Task: estimate the DFT-PBEsol result for Ta₃Sc₂Zn in P4/mmm.
Answer: formation enthalpy 0.15 eV atom⁻¹